Computed values

Crystal  Symmetry  Theory  Calculated band gap [eV]
Nb5Pt4Zn  P4/mmm  r²SCAN  0.00
Cs3WF8  I-42m  HSE  3.37
VSbO2  C2/m  HSE  0.00
zirconium pyrophosphate  Pnnm  HSE  6.07
Ac2SiI2  R-3m  HSE  0.83
Cs2Pt3O8  C2/m  HSE  0.00
MnFe2SnC  C2/m  r²SCAN  0.00
Rb3Li2AgF9  P-3m1  r²SCAN  0.00